formula, space group, case, method, total energy per atom referenced to zero strain [meV per atom], average in-plane stress (σ_xx + σ_yy)/2 (tensile > 0) [GPa]
trigonal Al₂Ga₃BAs₆, "P3m1, no. 156", -0.8% (0001) biaxial strain, MS2, 1.573, -1.447
trigonal Al₃Ga₂InSb₆, "P3m1, no. 156", +1% (11-20) biaxial strain, r²SCAN, 2.096, 1.099